Simulation summary

formula & space group & case & method & remark & result \\
\hline
monoclinic Zn2WO4 & C2/c, no. 15 & point defect P_O (3-fold site), 1 in 16 & HSE06 & - & calculated largest gap near EF 0.389 eV; calculated occupied-unoccupied gap 0.000 eV \\
Cr2Rh3Pt4 & C2/m & - & vdW-DF-cx & not the ground state & net magnetic moment μ 0.37 μB/atom \\
orthorhombic Sr5Tl3 & Fmmm, no. 69 & neutral point defect Va_Tl (10-fold site), 32-atom cell & r2SCAN & - & mean outward NN displacement Δr around the defect 0.111 Å; maximum atomic displacement in the host lattice 0.127 Å \\
K2UF6 & P-62m & (10-10) surface, 11.3 Å film & PBEsol & - & average nearest-neighbour interatomic distance 2.354 Å; film thickness (nucleus to nucleus) 9.242 Å; separation of the closest pair of atoms 2.218 Å \\
Pt5Ag & Pm & - & PET-MAD-S 1.6 (machine-learned potential) & doubtful & average volume per atom 15.8 Å³ per atom \\
tetragonal BeSnSb2 & I-42d, no. 122 & (110) surface, 14.9 Å film & GW (G₀W₀@r2SCAN) & - & calculated band-gap energy 0.56 eV \\
orthorhombic CuSiO3 & Pmma, no. 51 & point defect As_O (2-fold site), 1 in 24 & r2SCAN+rVV10 & not the ground state & total spin moment ms of the cell 9 μB; largest on-site spin moment 0.795 μB \\
tetragonal MoPd3 & I4/mmm, no. 139 & - & mBEEF & - & N(E) within ~0.4 eV of EF 0.732 states/eV per atom \\
triclinic TaNb3Mo & P-1, no. 2 & - & PBEsol & - & θD from elastic constants 275.2 K \\
tetragonal CoPt4Ni & P4/mmm, no. 123 & (110) surface, 7.7 Å film & HSE06 & - & net magnetic moment μ 0.81 μB/atom \\
monoclinic Sr2Ru3O8 & C2/m, no. 12 & - & LDA & - & N(E) within ~0.4 eV of EF 0.802 states/eV per atom; degree of spin polarisation around EF -8.69 %; largest on-site spin moment 0.794 μB \\
rhombohedral Ba2RuAlO6 & R-3m, no. 166 & neutral point defect Ru_Al (site 2 of 2), 40-atom cell & r2SCAN & not the ground state & mean outward NN displacement Δr around the defect 0.095 Å; maximum atomic displacement in the host lattice 0.104 Å \\